DFT-HSE06 run on β-Ga2O3 (C2/m), Ca on Ga's site next to Fe on Ga's site, in its lowest form at each charge (remark: the supercell may bias an open shell's anisotropy; not checked against measurements) finished: lowest principal value of the force dipole tensor at defect charge q = 0 (positive when it dilates the crystal) = 8.8 eV, intermediate eigenvalue of the elastic dipole tensor in charge state 0 (positive for lattice expansion) = 13.2 eV, elastic dipole tensor, max. principal value (q = 0, > 0 for expansion) = 14.8 eV
DFT-r2SCAN run on monoclinic HfO2, W(Hf)–Sn(Hf), lowest-energy configuration for each charge state (remark: the supercell may bias an open shell's anisotropy; not checked against measurements) finished: lowest principal elastic dipole moment at charge +1 and E_F = E_v (positive sign: defect expands the lattice) = -11.3 eV, elastic dipole tensor, middle principal component, q = +1, E_F at VBM, positive if the defect expands the lattice = -4.5 eV, elastic dipole tensor, max. principal value (q = +1, E_F at VBM, > 0 for expansion) = -0.1 eV
HSEsol run on 4H-SiC, Mg(Si)–Be(Si), lowest-energy configuration for each charge state (remark: the spin is unsure; not checked against measurements) finished: lowest principal elastic dipole moment at charge -1 and E_F = E_v (positive sign: defect expands the lattice) = -6.2 eV, elastic dipole tensor, middle principal component, q = -1, E_F at VBM, positive if the defect expands the lattice = 9.8 eV, elastic dipole tensor, max. principal value (q = -1, E_F at VBM, > 0 for expansion) = 19.0 eV
DFT-HSE06 run on alpha-quartz SiO2 (P3221), Sn on Si's site next to interstitial H, in its lowest form at each charge (remark: not checked against measurements) finished: lowest principal elastic dipole moment at charge +1 and E_F = E_v (positive sign: defect expands the lattice) = -1.0 eV, elastic dipole tensor, middle principal component, q = +1, E_F at VBM, positive if the defect expands the lattice = 1.4 eV, elastic dipole tensor, max. principal value (q = +1, E_F at VBM, > 0 for expansion) = 5.3 eV
DFT-r2SCAN run on C-type Y2O3, Zr(Y)–Si(Y), lowest-energy configuration for each charge state (remark: the pair may not be bound; not checked against measurements) finished: lowest principal elastic dipole moment at charge +2 and E_F = E_v (positive sign: defect expands the lattice) = -20.2 eV, elastic dipole tensor, middle principal component, q = +2, E_F at VBM, positive if the defect expands the lattice = -18.5 eV, elastic dipole tensor, max. principal value (q = +2, E_F at VBM, > 0 for expansion) = -13.4 eV